Computed values

Formula, Space group, Case, Functional, Remark, Result
ZrHfO4, Pc, "yttrium–yttrium defect pair (Y_{Zr}–Y_{Zr}), alloy with ordered site occupancies, energetically preferred defect structure taken separately for each charge", DFT-r2SCAN, not checked against measurements, "lowest eigenvalue of the elastic dipole tensor in charge state 0 (positive for lattice expansion) 10.8 eV; P_2 (q = 0), elastic dipole tensor eigenvalue with P_1 ≤ P_2 ≤ P_3 (positive for expansion) 26.7 eV; maximum eigenvalue of the elastic dipole tensor P_ij for q = 0 (positive = expansive) 31.1 eV"
theta-Al2O3, C2/m, "interstitial Sb, in the lowest form on its migration path", DFT-PBEsol, not checked against measurements, "lowest principal value of the elastic dipole tensor for q = -1, E_F = E_VBM (positive = expansive) 19.1 eV; intermediate principal value of the elastic dipole tensor (positive = expansive) for charge state -1, Fermi level at the VBM 29.6 eV; maximum eigenvalue of the elastic dipole tensor P_ij for q = -1 and E_F = E_VBM (positive = expansive) 61.0 eV"
o-HfO2, Pca21, "hydrogen–tantalum defect pair (H_{i}–Ta_{Hf}), lowest-energy configuration for each charge state", DFT-r2SCAN, not checked against measurements, "lowest eigenvalue of the elastic dipole tensor in charge state 0 (positive for lattice expansion) -4.0 eV; P_2 (q = 0), elastic dipole tensor eigenvalue with P_1 ≤ P_2 ≤ P_3 (positive for expansion) -0.7 eV; maximum eigenvalue of the elastic dipole tensor P_ij for q = 0 (positive = expansive) 1.4 eV"
4H-SiC, -, "vacancy–chlorine defect pair (V_{Si}–Cl_{C}), lowest-energy configuration for each charge state", DD-r²SCAN, not checked against measurements, "lowest eigenvalue of the elastic dipole tensor in charge state 0 (positive for lattice expansion) 7.1 eV; P_2 (q = 0), elastic dipole tensor eigenvalue with P_1 ≤ P_2 ≤ P_3 (positive for expansion) 11.7 eV; maximum eigenvalue of the elastic dipole tensor P_ij for q = 0 (positive = expansive) 15.4 eV"